Calculated properties

Within DFT (r2SCAN), a 2D sheet of HfZrV₂S₃Se₅ is found to have a near-Fermi-level density of states (DOS, window half-width ≈ 0.4 eV) of 0.326 states/eV per atom, a near-EF spin polarization of 69.16 % and a largest on-site spin moment of 1.302 μ_B.

A neutral boron interstitial defect (Bᵢ) in cubic zirconium nitride (32 atoms per supercell) was studied in TPSS, where its near-Fermi-level density of states (DOS, window half-width ≈ 0.4 eV) equals 0.288 states/eV per atom.

Vanadium on the niobium site in NbSi₃C₄ (space group P3m1) (1/4 substitution) was studied in MS2, where its near-Fermi-level density of states (DOS, window half-width ≈ 0.4 eV) equals 0.200 states/eV per atom, its near-EF spin polarization equals -9.57 %, its total spin magnetic moment of the cell equals 1.85 μ_B and its largest on-site spin moment equals 0.628 μ_B.

Hf₂Zr₂CN₃ (space group R3̄m) was studied in SCAN, where its near-Fermi-level density of states (DOS, window half-width ≈ 0.4 eV) equals 0.245 states/eV per atom.

Ta2AsP (space group P-6m2) was studied in PW91, where its near-Fermi-level density of states (DOS, window half-width ≈ 0.4 eV) equals 0.178 states/eV per atom.

Within DFT-LDA, GeSn3 (space group P2/m) is found to have a near-Fermi-level density of states (DOS, window half-width ≈ 0.4 eV) of 0.126 states/eV per atom.

Within DFT (PBEsol), neutral arsenic on the molybdenum site (As(Mo)) (site 2 of 3) in NbMo₃As₄ (space group Pm) (biaxial ε∥ = -1%, (001) plane in the ordered lattice's basis, cell size 32 atoms) is found to have a near-Fermi-level density of states (DOS, window half-width ≈ 0.4 eV) of 0.537 states/eV per atom.

Within DFT (PBE), a neutral vacancy on the silicon sublattice (V(Si)) (next to 3 Co, 1 Ni and 6 Si) in Co₂NiSi₆ (space group P3̄m1) (36 atoms per supercell) is found to have a near-Fermi-level density of states (DOS, window half-width ≈ 0.4 eV) of 0.310 states/eV per atom.